Computed values

2H delafossite copper aluminum oxide, uniaxial strain ε = +0.8% along [11-20] | GW (G0W0@PBEsol) | calculated Eg 3.07 eV
RuCo2NiRhAl5 in #38 | DFT-PBEsol | calculated Eg 0.00 eV
ZrSeS in #115, uniaxial strain ε = +0.5% along [100] | DFT-r2SCAN | calculated Eg 0.37 eV; vs expt.: ZrSeS (P-3m1): band gap 1.46 eV (single crystal, n-type, approximate)
HfTi2PdNi3P4 in #6, under an applied pressure of 8 GPa | DFT-HSE06 | calculated Eg 0.00 eV